BiMn2O6Sc (R3, #146), uniaxially strained by +3.6% along [0001], zero transverse strain
functional: DFT-PBEsol
total magnetic moment per atom: 0.80 μ_B/atom

CrO4V (Imma, #74)
functional: hybrid DFT (HSE06)
total magnetic moment per atom: 0.50 μ_B/atom

CrNbO4 (Pmn21)
functional: AM05
total magnetic moment per atom: 0.49 μ_B/atom

CuMnO2 (P-1, #2), at 4.5 GPa
functional: mBJ
total magnetic moment per atom: 0.00 μ_B/atom

AuNiO2 (P63/mmc, #194)
functional: RPBE
total magnetic moment per atom: 0.25 μ_B/atom

La2NiO6Si (P4/mmm, #123)
functional: HSEsol
remark: not the ground state
total magnetic moment per atom: 0.20 μ_B/atom

Fe2CoNi (Pmmm)
functional: DFT-PBEsol
total magnetic moment per atom: 1.75 μ_B/atom

AlC2Cr4Pb (P-6m2, #187), at the lattice parameters of Cr4AlGeC2
functional: DFT (LDA)
total magnetic moment per atom: 0.12 μ_B/atom

CrO4Ti (Pmn21, #31)
functional: DFT (r2SCAN)
total magnetic moment per atom: 0.33 μ_B/atom

P2TiV (Imm2, #44), (010) biaxial strain, ε = +2.4%
functional: DFT-PBE
total magnetic moment per atom: 0.10 μ_B/atom

AlTe8V4 (F-43m, #216)
functional: WC
total magnetic moment per atom: 0.50 μ_B/atom

BaNiO6SrW (F-43m, #216), ε_[001] = +1.6%, uniaxial
functional: hybrid DFT (HSE06)
total magnetic moment per atom: 0.20 μ_B/atom

BaF10Ni3Sr (C2/m, #12)
functional: PBE+U
total magnetic moment per atom: 0.00 μ_B/atom

HfVSe4 (Pc)
functional: HSEsol
total magnetic moment per atom: 0.17 μ_B/atom

ReRu2Si (Fm-3m, #225)
functional: DFT (r2SCAN)
total magnetic moment per atom: 0.71 μ_B/atom

Zr2Fe3Ge (P63/mmc), -3.6% biaxial strain in the (0001) plane, other dimensions held
functional: DFT (r2SCAN)
total magnetic moment per atom: 0.70 μ_B/atom

Ni5ScSn5Zr4 (R3m, #160)
functional: DFT-PBE
total magnetic moment per atom: 0.00 μ_B/atom

CoFe (C2/m, #12), ε_[010] = +4.5%, uniaxial
functional: DFT-PBE
total magnetic moment per atom: 2.19 μ_B/atom
experiment: unstrained CoFe (CsCl type (B2), Pm-3m): saturation moment per atom = 2.35 μB (atomically ordered)

AuBaGdSe3 (Cmcm, #63)
functional: PBE+U
total magnetic moment per atom: 1.17 μ_B/atom

F4KNaNi (Fmm2, #42), (001) biaxial strain, ε = -1%
functional: DFT (r2SCAN)
total magnetic moment per atom: 0.00 μ_B/atom

KFeSe2 (C2/c), +1.5% biaxial strain in the (001) plane
functional: DFT-PBEsol
total magnetic moment per atom: 0.00 μ_B/atom

NiO (R-3m, #166)
functional: WC
total magnetic moment per atom: 0.00 μ_B/atom

Sb4CoNi3O12 (P-1)
functional: DFT (r2SCAN)
total magnetic moment per atom: 0.05 μ_B/atom

B5PSm (P4mm, #99), uniaxially strained by +3.6% along [001], zero transverse strain
functional: DFT-PBE
total magnetic moment per atom: 0.83 μ_B/atom